r²SCAN gives a Ga-for-C substitution (Ga_C) in AlTi2C (P63/mmc, hexagonal) a QTAIM atomic charge q(Ga) of -1.32 e, an atomic magnetic moment of gallium of 0 μB, an Ω_rel of 16.7 Å³ and a shortest Ga-Ti interatomic distance of 2.35 Å.

r²SCAN gives Zn on Ga's site next to a vacancy of O in beta-Ga2O3 (C2/m) (charge -1, on the O site with 3 Ga at 1.84 to 1.94 Å and the Ga site with 6 O at 1.94 to 2.07 Å, atom: Ga with 3 O at 1.89 to 1.94 Å and 1 Ga at 2.49 Å, 1.6 Å from the defect) (remark: the vacancy's electrons may be shared out unevenly) a ground-state q_Bader(Ga) of 1.31 e and a defect-induced change in the Bader charge on gallium of -0.60 e.